Simulation summary

At the r2SCAN with semicore states level, a Zn atom (bonded to 4 O at 1.90 to 2.10 Å) in amorphous InGaZnO<sub>4</sub> with a low mass density of 4.75 g cm⁻³ (defect-free, quenched sample 6) (remark: such values missed their lab check; a learned potential made the glass) shows a QCC C_Q for Zn-67 of 28.2 MHz.